At the PET-MAD-S 1.6 (machine-learned potential) level, ordered Si0.5Ge0.125Sn0.375 (Cm) shows a min. optical phonon freq. at Γ (imag. as negative) of 63.70 cm⁻¹. According to MACE-MPA-0 (machine-learned potential), WHf4Si5 (R-3m) has a min. optical phonon freq. at Γ (imag. as negative) of 63.85 cm⁻¹. According to r2SCAN, RuTiO4 (P-42_1m) has a min. optical phonon freq. at Γ (imag. as negative) of 105.6 cm⁻¹. According to GFN1-xTB (tight binding), CuPt-ordered InP0.5As0.5 (+0.5% uniaxial strain along [0001]) has a min. optical phonon freq. at Γ (imag. as negative) of 29.49 cm⁻¹. At the PET-OMat-S (machine-learned potential) level, HfZrTi2Si4 (Pmmm) shows a min. optical phonon freq. at Γ (imag. as negative) of -60.44 cm⁻¹. At the MACE-MPA-0 (machine-learned potential) level, NbTiSr2O6 (I4/m) shows a min. optical phonon freq. at Γ (imag. as negative) of -28.36 cm⁻¹. At the PBEsol level, ScGaAlN3 (I4mm) (-3% biaxial strain in the (001) plane, other dimensions held) shows a min. optical phonon freq. at Γ (imag. as negative) of 171.7 cm⁻¹. According to PBE, RbCs2F3 (I4/mmm) has a min. optical phonon freq. at Γ (imag. as negative) of 37.58 cm⁻¹ and a one-third of the trace of the high-frequency dielectric tensor of 2.223. At the SevenNet-l3i5+D3(BJ) (machine-learned potential) level, GaAlZn3O6 (R3m) shows a min. optical phonon freq. at Γ (imag. as negative) of 54.35 cm⁻¹. At the RPBE level, HfTeF2 (P4/mmm) shows a min. optical phonon freq. at Γ (imag. as negative) of -137.4 cm⁻¹. At the PBEsol level, CuThAgS3 (Cmcm) shows a min. optical phonon freq. at Γ (imag. as negative) of 32.00 cm⁻¹, a one-third of the trace of the high-frequency dielectric tensor of 9.041 and an orientationally averaged refractive index in the long-wavelength limit of 3.007. According to SevenNet-0 (machine-learned potential), SnCdAu3 (P3m1) has a min. optical phonon freq. at Γ (imag. as negative) of 23.32 cm⁻¹. According to SevenNet-0 (machine-learned potential), TaBiCa2O6 (I4/m) has a min. optical phonon freq. at Γ (imag. as negative) of -195.4 cm⁻¹. According to PET-MAD-S 1.6 (machine-learned potential), a sheet of ordered Mo0.5W0.5Te2 (+1.5% biaxial strain in its plane) has a min. optical phonon freq. at Γ (imag. as negative) of 66.76 cm⁻¹. According to SevenNet-0 (machine-learned potential), ordered Sc0.5In0.5N (P3m1) has a min. optical phonon freq. at Γ (imag. as negative) of 113.1 cm⁻¹. Experimentally, unstrained BN (phase not stated) has an electronic permittivity of 4.5 (optical dielectric constant). According to PBE+D3(BJ), wurtzite boron nitride (+1.5% uniaxial strain along [0001]) has a min. optical phonon freq. at Γ (imag. as negative) of 471.2 cm⁻¹ and a one-third of the trace of the high-frequency dielectric tensor of 4.632. At the PBE+D3(BJ) level, ordered InAs0.75P0.25 (P-43m) (+2.4% biaxial strain in the (001) plane) (remark: doubtful: differences from other cells or methods may come from unequal k-meshes, smearings or other settings) shows a min. optical phonon freq. at Γ (imag. as negative) of 40.54 cm⁻¹. According to GFN1-xTB (tight binding), GeSi3 (P2/m) (+1.6% biaxial strain in the (001) plane) has a min. optical phonon freq. at Γ (imag. as negative) of 70.47 cm⁻¹. At the PBEsol level, Sr2ZnN2 (I4/mmm) (+1% biaxial strain in the (100) plane) shows a min. optical phonon freq. at Γ (imag. as negative) of 108.6 cm⁻¹. At the MACE-MPA-0 (machine-learned potential) level, 4H-SiC (P63mc) (+1.6% uniaxial strain along [1-100]) shows a min. optical phonon freq. at Γ (imag. as negative) of 185.9 cm⁻¹. At the r2SCAN level, TiSiC2 (R3m) shows a min. optical phonon freq. at Γ (imag. as negative) of 180.5 cm⁻¹, a one-third of the trace of the high-frequency dielectric tensor of 11.58 and an orientationally averaged refractive index in the long-wavelength limit of 3.403. At the PBE level, aluminum niobate (Cmmm) shows a min. optical phonon freq. at Γ (imag. as negative) of -97.54 cm⁻¹, a one-third of the trace of the high-frequency dielectric tensor of 5.149 and an orientationally averaged refractive index in the long-wavelength limit of 2.269. At the PET-OMat-S (machine-learned potential) level, NiPd (P-6m2) shows a min. optical phonon freq. at Γ (imag. as negative) of 112.7 cm⁻¹. At the PBEsol level, a sheet of carbon (+1% uniaxial strain in its plane, at right angles to a shortest lattice vector) shows a min. optical phonon freq. at Γ (imag. as negative) of 875.2 cm⁻¹.